{"compound": "aqueous conversion of [Sr(NH3)(H2O)8]²⁺ (tricapped trigonal prismatic, singlet) to [Sr(NH3)(H2O)7]²⁺ (square antiprismatic, singlet)", "system": "balancing H2O in the liquid state", "method": "ωB97M-V/SMD//B3LYP-D4 with no outer waters", "remark": "not checked against measurements", "standard Gibbs free energy change at 25 °C [kJ mol⁻¹]": -8.1}
{"compound": "aqueous conversion of [Cu(C7H5O2)(H2O)2] (T-shaped, singlet, ligand bound by 1 carboxyl O) to [Cu(C7H5O2)(H2O)3] (seesaw, singlet, ligand bound by 1 carboxyl O)", "system": "balanced by liquid water; ligand, in any protonation state: benzoate", "method": "r²SCAN-D4/SMD//B3LYP-D4 with no outer waters", "remark": "not checked against measurements", "standard Gibbs free energy change at 25 °C [kJ mol⁻¹]": 4.8}